DFT results

Within r2SCAN+rVV10, the 180° ferroelectric domain wall parallel to (100) in the polar orthorhombic (Pca2_1) phase of ZrO2 (with the tetragonal pattern kept and the polar layers shifted by half a cell, strained across the polar axis by 0% along a and -3% along b) (remark: not checked against measurements; the functionals may have ended in unlike forms of the wall) is found to have a σ_DW of 499.4 mJ/m².